| Formula | Functional | Remark | Reaction energy relative to isolated adsorbed species, without coadsorbate interactions [eV] |
|---|---|---|---|
| dissociation of adsorbed CH₃CH₂CH₃ into adsorbed CH₃CH₂CH₂ and H on Ru(101̄5) | optB88-vdW//rev-vdW-DF2 | not checked against measurements | -0.26 |